Simulation summary

Compound & Symmetry & Method & Average electron effective mass [m₀] \\
\hline
Rb$_2$K$_2$BeAs$_2$ & R-3m, #166 & TM & 0.27 \\
BaMgAsBr & P4/nmm, #129 & TM & 0.32 \\
CaPbF6 & R-3 & PBEsol+D3(BJ) & 0.62 \\
Li$_2$RaSiSe$_4$ & I-42m, #121 & r2SCAN & 0.42 \\
SnPbGeTe$_3$ & Cc, #9 & WC & 0.17 \\
GaAl4N5 & I4/m & r2SCAN & 0.47 \\
ordered BiTa$_{0.5}$Nb$_{0.5}$O$_4$ & C2, #5 & PBEsol & 1.29 \\
AuCd$_2$InSe$_4$ & Cm, #8 & HISS & 0.11 \\
RaBaSe2 & R-3m & r²SCAN+SOC & 0.43 \\
ordered InGa$_{0.5}$Al$_{0.5}$O$_3$ & P-6m2, #187 & mTASK & 0.29 \\
Zr$_3$S$_5$Te & P31m, #157 & r²SCAN+rVV10 & 0.65 \\
ordered MgS$_{0.2}$Te$_{0.8}$ & I-4m2, #119 & PBEsol & 0.20 \\